First-principles data

At the r2SCAN with HSE06 band edges level, C at the Zr position in zirconia (ZrO2) [Pca21, #29] (remark: the host's gap may be too narrow; the carriers probably lie mostly on the host's atoms) shows a transition level above valence band (0/-2) of 4.07 eV and a transition level below conduction band (0/-2) of 1.43 eV. According to HSE, Al on Hf's site in a stack of monoclinic HfO2(001) between Ti3AlC(001) electrodes (2.8 Å from the electrode's outer plane at interface 1, at a site bonded to 6 O, 7.5×10¹³ per cm²) (remark: one site in one model; run without spin; a hybrid's energy for a metal is a doubtful reference; not checked against measurements) has a formation energy at the electrode's Fermi level (against fcc Al and hcp Hf) of 0.82 eV. At the LAK on r2SCAN geometries level, a Ga atom (bonded to 5 O; 3.56 Å from the defect) at interstitial H (charge -1; as H on metal; nearest metals Ga at 1.6 Å, Zn at 2.1 Å, Zn at 3.0 Å, In at 3.2 Å and Zn at 3.3 Å) in amorphous In-Ga-Zn oxide (In:Ga:Zn = 1:1:2) (remark: such values missed their lab check; a learned potential made the glass; usually not the lowest form at this charge; includes a lasting rearrangement of the glass) shows a quadrupole coupling C_Q of ⁷¹Ga of 17.5 MHz. According to LAK on r2SCAN geometries, an O atom (bonded to 2 In and 2 Zn; 3.42 Å from the defect) at an O vacancy holding one H (charge -1; as H on metal; the missing O was bonded to 1 In, 1 Ga and 2 Zn; nearest metals Zn at 1.9 Å, Ga at 1.9 Å, In at 2.2 Å, Zn at 2.3 Å and Zn at 3.4 Å) in In-Ga-Zn oxide (amorphous, 5:1:6 metal atomic ratio) (remark: such values missed their lab check; a learned potential made the glass; it may ionize in a larger cell; metals trap two of the electrons, and in HSE06 such forms are almost never as stable as charge +1) has a quadrupole coupling C_Q of ¹⁷O of -2.55 MHz. At the DFT-LDA level, Si-alloyed polar Pca2₁ ZrO2 with Si on 6.25% of cation sites (ε = -1% (biaxial), (001) film, Zr30Si2O64 SQS supercell, uniform P reversal along the tetragonal-mediated path) (remark: not checked against measurements) shows a switching barrier of 29.4 meV per formula unit, an energy of the reversed state relative to the start, with the dopants left in place of 12.9 meV per formula unit and a spontaneous polarization (half the charge switched along c) of 49.9 μC/cm². According to PW6B95-D3(BJ)//ωB97X-D3(BJ), the silyl-transfer reaction Ir(CH2CHCH2)(CO)3 + Si2H6 → Ir(SiH3)(CO)3 + SiH3CH2CHCH2 in the gas phase (remark: not checked against measurements; DFT didn't confirm the whole path; part of the path wasn't followed, so the barrier may be higher) has a transition-state enthalpy at 298 K (relative to the separated reactants, singlet path, step 2 of 2) of 63.0 kJ/mol. At the r2SCAN+rVV10 level, layered hexagonal (held flat) GaN with Sc on 12.5% of the cation sites (stress-free, one quasi-random Ga42Sc6N48 cell) shows an effective coordination number of Ga of 3.7, a mean bond length of Ga of 1.960 Å, an effective coordination number of Sc of 4.6, a mean bond length of Sc of 2.108 Å, an effective coordination number of N of 3.8 and a mean bond length of N of 1.976 Å. At the binary-encounter-Bethe (BEB) theory on Hartree-Fock orbitals with an ωB97M-V threshold level, gaseous HfCl3(OSiH3) (name: trichloro(siloxo)hafnium) (remark: not checked against measurements; Hartree-Fock's electronic state may differ from DFT's) shows a total electron-impact ionization cross section at 12 eV of 0.0407 Å², a total electron-impact ionization cross section at 15 eV of 1.44 Å², a total electron-impact ionization cross section at 20 eV of 5.72 Å², a total electron-impact ionization cross section at 30 eV of 11.5 Å², a total electron-impact ionization cross section at 50 eV of 16.2 Å² and a total electron-impact ionization cross section at 70 eV of 17.2 Å². According to r2SCAN+rVV10, TaCl5 adsorbed on a full inhibitor layer of aniline (bound by aniline → C6H6N* + ½ H2; 1.9 per nm²) on clean (0001) surface of ruthenium (slab cell with a surface area of 1.57 nm²) (remark: not checked against measurements; the inhibitors move aside, over an unknown barrier) has a molecular adsorption energy (negative if bound) of -2.68 eV. At the r2SCAN+rVV10 level, a restructured amorphous SiO2 surface bearing OH groups following uptake of 5.5 HCl per nm² (A = 1.45 nm² per surface cell) (remark: a rebuilt layer, which a real surface needn't reach; from a provisional projection; one patch of a glass that a learned potential made) shows a mean Cl-Si ICOHP (added Cl bonded to 1 Si) of -8.12 eV and a mean Cl-Si bond order ICOBI (added Cl bonded to 1 Si) of 0.91. According to r²SCAN, H in the Σ = 5 (210) symmetric tilt boundary of fcc Ir, tilt axis [001] (interstitial site, solute coverage 6.05 atoms/nm²) has a shortest H-Ir distance of 1.79 Å, a Bader charge of the H solute of -0.03 e and an expansion normal to the boundary, relative to the clean one of 0.08 Å. According to optB88-vdW//rev-vdW-DF2, loss of one H atom from adsorbed AlHF to the surface, forming AlF* and H*, on Al-terminated RuAl(100) (remark: the same calculation in rev-vdW-DF2 missed its lab check) has an activation barrier from the adsorbed reactant of 0.70 eV.